## hexagonal Fe$_3$Ir (P$\bar{6}$m2)
r2SCAN results
volume: 13 Å³/atom

## cubic ZrTiW$_4$ (F$\bar{4}$3m)
r2SCAN results
net spin moment: 0.0 μB per atom

## hexagonal Mn$_2$AlC (P6$_3$/mmc)
r2SCAN results
theoretical bandgap: 0.0 eV

## monoclinic Ni3ZnB2 (#12)
r2SCAN results
bulk modulus B$_0$: 216 GPa

## monoclinic zirconium nitride fluoride (ZrNF) (P2$_1$/c)
r2SCAN results
formation energy: -2.8 eV/atom

## monoclinic In$_2$Cr$_3$O$_8$ (C2/m)
HSE06 results
volume: 11 Å³/atom

## V3P (P42/n)
r2SCAN results
bulk modulus B$_0$: 214 GPa

## rhombohedral YAuS$_2$ (R$\bar{3}$m)
HSE06 results
formation energy: -1.5 eV/atom